Relaxed structures from a DFT study of interstitial Be at the P core of the 90° Shockley partial in InP (F-43m)

They can include metastable forms and reference structures, such as a clean host or a free molecule. Learned potentials proposed many of the starting structures, and made any amorphous part.

The defect in the dipole's cell (BeIn288P288), relaxed in r2SCAN:
577
Lattice="20.4103 -20.5032 0.021 22.9027 20.5032 -0.0398 0 0 16.707" pbc="T T T"
P 11.411 -10.682 0.018
In 21.085 -9.826 0.006
P 21.124 -7.267 0.01
P 28.303 -7.259 0.008
In 8.951 -6.37 0.013
In 23.531 -6.403 0.011
In 30.706 -6.43 0.027
P 30.785 -3.862 0.024
P 37.725 -3.941 -0.001
P 8.853 -3.815 0.014
P 16.472 -3.848 -0.002
P 23.659 -3.844 0.014
In 18.915 -2.993 0.005
In 26.06 -2.966 0.018
P 19.338 -0.458 -0.001
P 26.437 -0.419 0.011
In 8.185 0.41 0.035
In 21.736 0.44 -0.012
In 28.836 0.504 0.044
P 36.884 2.938 -0.008
P 22.061 2.986 -0.001
P 29.336 3.001 0.004
In 17.371 3.897 0.001
In 24.476 3.863 0.003
P 31.873 6.327 0.025
P 17.44 6.44 0.006
P 24.593 6.418 -0.002
In 34.294 7.237 -0.014
In 19.83 7.28 -0.003
In 27.011 7.27 0.003
P 12.647 9.801 -0.016
P 19.844 9.83 -0.002
P 27.051 9.829 -0.008
In 15.045 10.623 0.027
In 22.239 10.692 -0.013
In 29.473 10.679 0
P 22.19 13.249 -0.024
P 29.442 13.242 -0.02
In 17.407 14.016 -0.01
In 24.593 14.105 -0.028
In 19.668 17.486 -0.029
P 3.547 -0.44 0.062
In 31.846 3.738 0.098
P 15.019 13.172 0.077
In 33.194 -3.084 0.245
In 14.531 0.596 0.201
P 33.955 -0.61 0.853
In 12.044 0.6 1.469
P 36.016 -0.637 1.737
P 12.747 -3.723 1.933
In 12.669 -6.302 2.03
P 30.006 -0.492 2.044
P 11.418 3.045 2.018
In 6.754 3.899 2.034
In 9.063 7.286 2.034
In 23.249 17.507 2.048
P 17.635 -17.505 2.084
In 20.045 -16.643 2.092
P 19.916 -14.091 2.091
P 27.081 -14.057 2.07
In 15.027 -13.268 2.095
In 22.322 -13.238 2.092
P 15.032 -10.691 2.092
P 22.285 -10.682 2.091
P 29.448 -10.675 2.082
In 31.859 -9.898 2.09
In 10.212 -9.768 2.11
In 17.459 -9.828 2.096
In 24.684 -9.819 2.093
P 31.847 -7.359 2.096
P 17.507 -7.263 2.104
P 24.716 -7.264 2.093
P 10.229 -7.182 2.1
In 19.932 -6.41 2.101
In 27.116 -6.42 2.092
P 20.074 -3.851 2.111
P 27.215 -3.862 2.09
P 5.229 -3.816 2.101
In 36.527 -3.148 2.086
In 22.494 -2.974 2.103
In 29.61 -3.036 2.101
In 7.65 -2.913 2.139
In 15.271 -2.931 2.065
P 15.889 -0.443 2.122
P 22.851 -0.428 2.106
In 4.792 0.433 2.13
In 18.26 0.421 2.115
In 25.258 0.464 2.084
In 40.921 0.458 2.061
P 4.391 2.978 2.07
P 18.499 2.977 2.088
P 25.678 3.001 2.093
In 35.547 3.725 2.071
In 13.781 3.945 2.051
In 20.889 3.851 2.093
In 28.129 3.858 2.113
P 35.503 6.318 2.063
P 21.002 6.408 2.088
P 28.228 6.415 2.096
P 13.836 6.48 2.083
In 30.672 7.23 2.118
In 16.243 7.258 2.093
In 23.4 7.28 2.088
P 16.25 9.803 2.108
P 23.437 9.839 2.079
P 30.705 9.813 2.088
In 18.641 10.654 2.09
In 25.846 10.7 2.079
P 18.6 13.205 2.086
P 25.816 13.26 2.066
In 20.985 14.078 2.071
In 28.232 14.127 2.07
P 20.865 16.633 2.055
P 22.895 20.055 2.055
In 34.23 -6.541 2.204
P 33.031 2.879 2.233
P 7.244 -0.374 2.254
P 34.172 -4 2.369
In 32.335 0.415 2.591
P 12.308 -0.419 3.857
P 39.601 -0.438 4.042
In 37.129 0.433 3.958
In 11.638 -2.885 4.091
In 28.82 0.423 4.092
P 14.914 2.974 4.125
P 36.861 2.971 4.131
P 7.872 3.108 4.145
In 39.3 3.843 4.123
In 10.261 3.944 4.117
P 10.254 6.487 4.125
P 24.456 16.646 4.14
In 19.657 17.523 4.12
P 21.235 -17.517 4.179
In 23.634 -16.656 4.184
P 16.278 -14.102 4.175
P 23.508 -14.103 4.181
In 18.7 -13.245 4.178
In 25.902 -13.247 4.176
P 11.417 -10.682 4.191
P 18.676 -10.686 4.179
P 25.853 -10.695 4.179
In 28.249 -9.869 4.175
In 13.831 -9.77 4.171
In 21.09 -9.83 4.18
P 21.137 -7.272 4.181
P 28.246 -7.327 4.182
P 13.855 -7.187 4.153
In 30.659 -6.593 4.189
In 16.305 -6.368 4.188
In 23.541 -6.402 4.18
In 9.031 -6.239 4.191
P 30.635 -4.069 4.169
P 37.724 -3.911 4.181
P 16.418 -3.806 4.199
P 23.678 -3.846 4.181
P 9.065 -3.633 4.199
In 3.954 -2.991 4.184
In 18.882 -2.97 4.195
In 26.081 -2.98 4.178
P 3.562 -0.448 4.18
P 26.425 -0.433 4.162
In 1.167 0.438 4.161
In 14.702 0.402 4.198
In 21.73 0.443 4.222
P 29.343 2.949 4.198
P 22.067 2.99 4.183
In 17.304 3.825 4.168
In 24.481 3.871 4.179
P 31.874 6.349 4.231
P 17.407 6.382 4.178
P 24.605 6.431 4.175
In 19.8 7.245 4.175
In 34.304 7.236 4.157
In 12.651 7.292 4.173
In 27.022 7.297 4.179
P 12.641 9.832 4.177
P 19.833 9.8 4.173
P 27.076 9.861 4.167
In 15.053 10.608 4.201
In 22.226 10.674 4.169
In 29.501 10.734 4.165
P 15.037 13.147 4.24
P 22.186 13.23 4.159
P 29.51 13.314 4.153
In 17.405 14.037 4.175
In 24.586 14.091 4.154
P 19.315 -0.436 4.258
In 31.839 3.77 4.312
In 32.928 -3.131 4.446
In 8.364 0.591 4.383
P 32.252 -0.641 5.079
In 10.845 0.592 5.66
P 30.199 -0.624 5.982
P 36.174 -0.503 6.085
In 40.838 0.433 6.141
In 29.588 -3.116 6.244
In 36.524 -3.053 6.245
P 11.426 3.042 6.181
In 13.815 3.862 6.229
P 13.83 6.419 6.245
P 35.559 6.406 6.244
In 9.064 7.282 6.226
P 25.808 13.244 6.243
In 20.983 14.091 6.24
In 28.223 14.103 6.238
P 20.853 16.65 6.21
In 23.239 17.523 6.22
P 22.867 20.073 6.191
P 17.609 -17.518 6.253
In 20.026 -16.659 6.264
P 19.904 -14.102 6.269
P 27.081 -14.061 6.279
In 15.075 -13.221 6.264
In 22.313 -13.248 6.27
P 15.053 -10.656 6.255
P 22.278 -10.689 6.271
P 29.449 -10.674 6.267
In 31.854 -9.875 6.292
In 10.215 -9.766 6.277
In 17.48 -9.814 6.266
In 24.676 -9.825 6.265
P 17.528 -7.255 6.261
P 24.708 -7.271 6.271
P 31.846 -7.333 6.301
P 10.229 -7.181 6.277
In 34.244 -6.545 6.34
In 19.952 -6.404 6.269
In 27.11 -6.442 6.273
In 12.668 -6.302 6.265
P 27.193 -3.887 6.274
P 5.211 -3.848 6.263
P 20.101 -3.849 6.267
P 12.734 -3.719 6.273
In 22.524 -2.975 6.274
In 7.62 -2.921 6.267
In 15.236 -2.914 6.309
P 7.001 -0.434 6.319
P 22.935 -0.436 6.281
In 4.638 0.429 6.302
In 18.084 0.434 6.328
In 25.341 0.463 6.273
P 4.383 2.986 6.26
P 18.47 2.977 6.266
P 25.677 3.007 6.268
In 20.874 3.845 6.264
In 35.643 3.847 6.258
In 6.756 3.892 6.261
In 28.115 3.859 6.256
P 20.993 6.404 6.265
P 28.226 6.419 6.266
In 16.229 7.234 6.267
In 23.394 7.273 6.261
In 30.654 7.277 6.288
P 16.249 9.781 6.281
P 23.433 9.831 6.258
P 30.698 9.846 6.261
In 18.639 10.642 6.259
In 25.844 10.687 6.256
P 18.606 13.193 6.251
P 34.209 -4.002 6.423
P 15.63 -0.375 6.428
P 33.225 2.94 6.392
In 33.887 0.462 6.707
P 10.574 -0.436 8.034
In 37.378 0.4 8.142
In 29.115 0.437 8.239
P 13.892 -7.231 8.329
P 37.72 -3.938 8.315
In 11.27 -2.904 8.266
P 39.763 -0.456 8.269
P 26.63 -0.428 8.284
In 21.74 0.443 8.341
P 36.887 2.933 8.321
P 7.93 2.985 8.327
P 29.387 2.981 8.316
P 14.992 3.11 8.342
In 10.289 3.899 8.281
In 39.3 3.853 8.313
P 10.25 6.447 8.308
In 12.65 7.255 8.332
In 34.308 7.256 8.334
P 12.643 9.799 8.348
P 27.053 9.827 8.348
In 22.236 10.696 8.344
P 29.443 13.243 8.337
P 22.189 13.252 8.333
In 17.405 14.017 8.332
In 24.593 14.107 8.33
P 24.465 16.662 8.311
In 19.66 17.492 8.303
P 21.22 -17.52 8.356
In 23.617 -16.654 8.363
P 16.283 -14.091 8.356
P 23.511 -14.095 8.359
In 18.704 -13.236 8.359
In 25.894 -13.196 8.351
P 11.417 -10.666 8.37
P 18.676 -10.676 8.359
P 25.872 -10.646 8.355
In 13.843 -9.8 8.35
In 21.092 -9.821 8.36
In 28.275 -9.812 8.351
P 21.139 -7.261 8.363
P 28.304 -7.256 8.363
In 8.952 -6.369 8.37
In 16.331 -6.396 8.353
In 23.548 -6.396 8.363
In 30.705 -6.429 8.381
P 30.782 -3.86 8.369
P 8.853 -3.814 8.371
P 16.476 -3.843 8.351
P 23.699 -3.834 8.363
In 3.973 -2.978 8.357
In 18.919 -2.987 8.359
In 26.108 -2.959 8.363
P 19.341 -0.453 8.353
P 3.544 -0.44 8.419
In 1.122 0.429 8.353
In 8.187 0.41 8.392
P 22.061 2.991 8.353
In 31.858 3.81 8.409
In 17.367 3.902 8.358
In 24.477 3.87 8.352
P 17.437 6.444 8.361
P 24.594 6.423 8.353
P 31.879 6.38 8.368
In 19.826 7.284 8.354
In 27.015 7.267 8.357
P 19.842 9.834 8.355
In 15.05 10.598 8.368
In 29.472 10.682 8.358
P 15.028 13.139 8.396
In 33.198 -3.12 8.571
In 14.526 0.599 8.56
P 33.984 -0.652 9.084
In 12.042 0.601 9.828
P 36.008 -0.642 10.046
P 12.748 -3.722 10.287
P 17.626 -17.508 10.434
In 20.037 -16.646 10.445
P 19.914 -14.092 10.445
P 27.08 -14.054 10.424
In 15.034 -13.264 10.445
In 22.321 -13.237 10.447
P 15.036 -10.687 10.444
P 22.289 -10.68 10.446
P 29.443 -10.672 10.436
In 17.463 -9.824 10.449
In 24.688 -9.813 10.449
P 24.728 -7.256 10.449
In 27.128 -6.406 10.45
In 12.671 -6.301 10.385
P 27.253 -3.845 10.45
In 36.547 -3.15 10.414
In 22.513 -2.97 10.443
In 15.272 -2.929 10.418
P 30.064 -0.458 10.42
P 22.915 -0.427 10.419
In 40.867 0.448 10.38
In 25.349 0.451 10.352
P 4.391 2.979 10.425
P 11.417 3.045 10.374
P 18.498 2.981 10.443
P 25.7 2.995 10.425
In 35.558 3.732 10.401
In 28.157 3.825 10.432
In 6.753 3.901 10.389
In 13.779 3.946 10.408
In 20.889 3.855 10.446
P 35.512 6.324 10.41
P 21 6.411 10.443
P 28.24 6.391 10.438
P 13.836 6.48 10.44
In 9.061 7.288 10.389
In 23.399 7.282 10.443
P 23.436 9.84 10.435
P 30.706 9.813 10.445
In 18.635 10.661 10.444
In 25.846 10.699 10.434
P 18.591 13.214 10.437
P 25.815 13.259 10.422
In 20.976 14.086 10.422
In 28.231 14.126 10.428
P 20.848 16.641 10.399
In 23.235 17.511 10.397
P 22.856 20.058 10.394
In 31.85 -9.887 10.45
In 10.214 -9.768 10.466
P 17.514 -7.259 10.456
P 31.837 -7.346 10.461
P 10.231 -7.183 10.456
In 34.249 -6.613 10.528
In 19.94 -6.406 10.451
P 5.227 -3.817 10.458
P 20.09 -3.846 10.457
In 29.655 -3.011 10.466
In 7.649 -2.913 10.495
P 15.89 -0.442 10.475
In 4.79 0.433 10.485
In 18.26 0.425 10.468
P 33.037 2.944 10.531
In 30.676 7.232 10.477
In 16.242 7.261 10.451
P 16.246 9.806 10.465
P 34.228 -4.091 10.637
P 7.242 -0.375 10.61
In 32.433 0.472 10.737
P 12.311 -0.421 12.214
In 37.093 0.415 12.319
In 11.638 -2.886 12.445
P 39.583 -0.439 12.39
In 28.779 0.445 12.447
P 21.23 -17.517 12.531
In 23.631 -16.654 12.537
P 16.272 -14.113 12.528
P 23.51 -14.1 12.534
In 18.694 -13.251 12.532
In 25.905 -13.238 12.53
P 11.418 -10.691 12.545
P 18.673 -10.691 12.532
P 25.863 -10.684 12.534
In 13.831 -9.774 12.524
In 21.088 -9.833 12.533
In 28.259 -9.845 12.529
P 21.135 -7.275 12.533
P 28.266 -7.297 12.541
P 13.856 -7.19 12.506
In 16.306 -6.369 12.539
In 23.539 -6.403 12.532
In 9.03 -6.242 12.546
P 37.711 -3.901 12.537
P 16.422 -3.806 12.549
P 23.678 -3.847 12.529
In 3.945 -2.989 12.535
In 18.887 -2.969 12.538
In 26.082 -2.983 12.528
P 3.546 -0.447 12.527
P 26.395 -0.433 12.487
In 1.145 0.436 12.5
In 21.762 0.436 12.538
P 14.915 2.974 12.479
P 22.078 2.986 12.526
P 36.839 2.959 12.479
P 7.872 3.109 12.499
In 17.304 3.829 12.523
In 39.283 3.829 12.475
In 10.26 3.947 12.472
In 24.494 3.857 12.517
P 17.406 6.388 12.537
P 24.611 6.419 12.522
P 10.253 6.49 12.479
In 19.799 7.249 12.53
In 34.308 7.225 12.509
In 12.65 7.296 12.527
In 27.03 7.281 12.521
P 12.641 9.837 12.531
P 19.828 9.805 12.527
P 27.079 9.848 12.516
In 22.223 10.677 12.523
In 29.502 10.726 12.524
P 22.178 13.234 12.51
P 29.511 13.308 12.509
In 17.398 14.045 12.528
In 24.58 14.093 12.506
P 24.445 16.648 12.49
In 19.648 17.525 12.473
In 30.67 -6.512 12.552
P 30.702 -3.97 12.564
P 9.065 -3.636 12.553
P 19.338 -0.437 12.595
In 14.705 0.401 12.553
P 29.344 2.953 12.554
P 31.879 6.331 12.587
In 15.054 10.61 12.564
P 15.033 13.148 12.605
In 33.087 -3.192 12.71
In 8.363 0.592 12.737
In 31.848 3.747 12.651
P 33.231 -0.637 12.9
Be 31.505 -0.508 13.843
In 10.845 0.593 14.013
In 40.829 0.429 14.491
P 11.427 3.044 14.534
P 22.862 20.074 14.541
P 17.596 -17.523 14.608
In 20.017 -16.665 14.616
P 19.899 -14.108 14.622
P 27.082 -14.057 14.631
In 22.309 -13.254 14.623
In 15.068 -13.232 14.617
P 15.047 -10.666 14.608
P 22.271 -10.696 14.625
P 29.452 -10.666 14.619
In 31.854 -9.858 14.641
In 10.215 -9.775 14.631
In 17.474 -9.82 14.618
In 24.669 -9.834 14.619
P 17.522 -7.262 14.613
P 24.69 -7.283 14.627
P 10.229 -7.188 14.63
In 27.088 -6.46 14.631
In 19.945 -6.409 14.62
In 12.668 -6.306 14.618
P 20.09 -3.855 14.615
P 27.149 -3.912 14.638
P 5.207 -3.848 14.612
P 12.736 -3.722 14.625
In 29.534 -3.13 14.643
In 22.511 -2.981 14.619
In 36.552 -3.047 14.634
In 7.617 -2.921 14.618
P 29.7 -0.582 14.618
P 36.365 -0.485 14.565
P 22.913 -0.441 14.624
In 4.632 0.429 14.647
In 25.311 0.463 14.613
P 4.383 2.986 14.611
P 18.477 2.973 14.615
P 25.675 3.004 14.619
In 20.881 3.838 14.611
In 35.633 3.828 14.617
In 6.755 3.895 14.614
In 13.816 3.862 14.582
In 28.111 3.861 14.617
P 13.831 6.419 14.596
P 20.996 6.398 14.614
P 28.225 6.418 14.62
P 35.551 6.388 14.603
In 16.228 7.243 14.627
In 9.065 7.289 14.579
In 23.399 7.265 14.609
P 16.245 9.791 14.649
P 23.434 9.825 14.606
P 30.701 9.827 14.618
In 18.636 10.647 14.615
In 25.844 10.682 14.603
P 18.598 13.199 14.606
P 25.806 13.241 14.591
In 20.977 14.094 14.594
In 28.22 14.102 14.59
P 20.843 16.653 14.567
In 23.231 17.524 14.573
P 31.852 -7.314 14.65
In 34.252 -6.527 14.713
In 15.239 -2.916 14.659
P 6.997 -0.433 14.668
In 18.1 0.429 14.669
In 30.661 7.252 14.651
P 34.228 -3.981 14.808
P 15.642 -0.378 14.777
P 33.207 2.89 14.759
In 34.078 0.476 15.12
P 10.572 -0.437 16.385
In 11.27 -2.905 16.617
In 37.483 0.425 16.617
In 10.289 3.901 16.633
P 21.219 -17.521 16.706
In 23.616 -16.656 16.715
P 16.28 -14.09 16.712
P 23.511 -14.097 16.712
In 18.702 -13.238 16.713
In 25.894 -13.198 16.704
P 18.67 -10.679 16.713
P 25.872 -10.649 16.708
In 13.836 -9.809 16.704
In 28.276 -9.814 16.706
P 13.888 -7.239 16.682
In 16.327 -6.402 16.707
In 3.973 -2.977 16.708
P 39.841 -0.457 16.666
In 1.125 0.429 16.702
P 7.93 2.986 16.678
P 14.995 3.108 16.694
In 39.3 3.859 16.674
P 10.252 6.449 16.659
In 12.652 7.257 16.682
P 24.465 16.661 16.66
